[ωB97M(2)//PBE0-D3(BJ)] gas-phase reaction [MoF4]2 → 2 MoF4 (remark: not checked against measurements; a ground state's spin is unsure): dissociation enthalpy at 298 K = 103.2 kJ/mol
[CCSD(T)//ωB97X-D3(BJ)] dissociative attachment process e + Si(SiH3)Cl → Cl⁻ + Si(SiH3) in the gas phase (remark: not checked against measurements): reaction threshold energy from thermochemistry at 0 K = 0.74 eV
[PBEsol on r²SCAN geometries] Zr at an Ta site in a-Ta36Si14N50, mean of the per-site values (remark: not checked against measurements; a learned potential made the glass; only 1 site gave a value; sites were chosen for an easy hop of the host's atom): binding energy with an adjacent tantalum vacancy, positive when binding is favorable = 0.53 eV, Em into a neighbouring V_Ta = 0.29 eV, activation energy offset from tantalum self-diffusion by vacancy hopping (migration energy difference minus vacancy binding energy) = -1.22 eV
[ωB97M-V//PBE0-D3(BJ)] the gas-phase reaction TeH(NHMe) → TeH + NHMe (remark: not checked against measurements; spin-orbit coupling is treated only roughly): bond-breaking enthalpy at 298 K = 183.8 kJ/mol, ΔG_rxn at 298 K and 1 bar = 139 kJ/mol, ΔG_rxn at 500 K and 1 bar = 109 kJ/mol, ΔG_rxn at 700 K and 1 bar = 80 kJ/mol
[r²SCAN+rVV10 with PBEsol's Born charges and ε∞] Cd-substituted perovskite SrTiO3 (1 Cd on Sr sites per 8 formula units), stress-free, space group C2, pseudocubic axes a ≤ b ≤ c, single domain at 0 K and fixed strain (remark: this method missed its lab check; functionals disagree on whether it's polar; the cell is polar, so this may be a frozen ferroelectric's response; omits the quantum motion that keeps real SrTiO3 non-polar): secant permittivity along c between ±1 MV/cm = 207, ΔPc at 1 MV/cm = 18.21 μC/cm², c-axis energy storage density (ESD) at 1 MV/cm = 6.04 J/cm³
[GGA-PBEsol] polar orthorhombic (Pca21) ZrO2 with Ca on 3.12% of the cation sites and compensating vacancies on 1.56% of the O sites, biaxially strained (-2%) (111) film, one Zr31CaO63 special quasi-random supercell, monodomain state, direction 1 the long axis and direction 3 the polar axis, with P measured from fluorite (remark: not checked against measurements): piezoelectric tensor component e33 = -1.98 C/m2, piezoelectric tensor component e31 = -0.88 C/m2, piezoelectric tensor component e32 = -1.97 C/m2, piezoelectric tensor component e15 = -0.11 C/m2, piezoelectric tensor component e24 = 0.76 C/m2
[r²SCAN with semicore states] low-density amorphous InGaZnO4 (5.24 g/cm³), In atom (bonded to 5 O at 2.05 to 2.35 Å), sample 3, generated by quenching, no defect introduced (remark: such values missed their lab check, which had only other elements; a learned potential made the glass): ¹¹⁵In NMR quadrupolar coupling parameter C_Q = 121 MHz
[r²SCAN on r²SCAN+rVV10 geometries] clean Rh(111) surface, surface Rh atom (bonded to H and 9 Rh, and to C of the adsorbate; level with the adsorbate-free surface's top heavy atom; one of 2 alike) beside reacted SiMe3(NHSiMe3) (split into C4H13NSi2 (on Rh) and 2 × CH3 (on Rh)), at a coverage of 1.01/nm² (remark: other products may be lower): ground-state partial charge on Rh from Bader analysis = 0.03 e, Bader atomic charge q(Rh) in the core-hole final state, hole charge counted = -0.09 e
[HSE06 on r²SCAN+rVV10 geometries] unsupported w-AlN(0001) film (P6_3mc, 3 cation layers), 2×2 supercell, 3 OH⁻ adsorbed on the positive surface and as many H⁺ on the negative surface per 33 Å² cell (remark: not checked against measurements): surface energy σ (mean of both faces, relative to the crystal and free H2O at 0 K) = -0.07 J m⁻², total energy referenced to the bulk P63mc wurtzite crystal and isolated H2O molecules (T = 0 K) = -24.1 meV per cation
[B3LYP-D4/C-PCM with 12 explicit outer waters] monocation [MnCl(H2O)5]⁺ in water solution, high-spin octahedral, S = 5/2: average Mn–Cl bond length = 2.483 Å, mean manganese–oxygen distance for inner-sphere water ligands = 2.252 Å, no. of H-bonds donated to outer H₂O = 9, number of solute–outer water hydrogen bonds with the solute as acceptor = 4
[B2GP-PLYP-D3(BJ)//ωB97X-D3(BJ)] reaction Ca(OH)(g) → Ca(g) + OH(g) (remark: not checked against measurements): dissociation energy at 0 K = 3.99 eV
[r²SCAN] amorphous oxide with a metal composition of In:Ga:Zn = 3:2:1, In atom (bonded to 5 O; 2.56 Å from the defect) at an O vacancy holding one H (charge +1; as H on metal; the missing O was bonded to 2 In and 2 Ga; nearest metals In at 2.0 Å, Ga at 2.3 Å, In at 2.3 Å, Ga at 2.4 Å and In at 2.9 Å) (remark: not checked against measurements; a learned potential made the glass; without the cell's charged background, about 0.2 eV higher per unit of positive charge; with the core hole its sign may differ): initial-state In 1s binding energy relative to the average for indium in the defect-free film = 0.28 eV, In 1s BE shift (initial state only, same atom, defective minus pristine) = -0.02 eV